First-principles data

Task: estimate the SCAN result for ordered Si₀.₅Ge₀.₁₂₅Sn₀.₃₇₅ (Cm).
Answer: average DOS within approximately ±0.2 eV of the Fermi level 0.097 states/eV per atom

Q: What does PBE give for calcite-type vanadium borate (+2.4% biaxial strain in the (0001) plane)?
A: The average DOS within approximately ±0.2 eV of the Fermi level is 0.417 states/eV per atom, the spin polarization ratio near the Fermi energy is 100 % and the largest atomic spin magnetic moment is 1.918 Bohr magnetons.

Q: What does LAK give for In₂HfZrSi₂ (P3̄m1)?
A: The average DOS within approximately ±0.2 eV of the Fermi level is 0.621 states/eV per atom.

Q: What does r2SCAN give for CoIrNiSi₆ (P3m1)?
A: The average DOS within approximately ±0.2 eV of the Fermi level is 0.225 states/eV per atom.